GGA-PBEsol predicts that anion-initiated CdS on Ga3InAs4 under +1% strain has an absolute strain in the barrier layer of 0.00717 %.